First-principles data

Sc4Pd2Al [R-3m] / rev-vdW-DF2 (remark: doubtful: it includes the strain energy of another functional's geometry) / ΔE_f: -0.59 eV per atom
Ca2Ni2GaC [Immm], neutral Ca interstitial, 24-atom cell / DFT (LDA) / DOS within ~0.4 eV of E_F: 0.470 states/eV per atom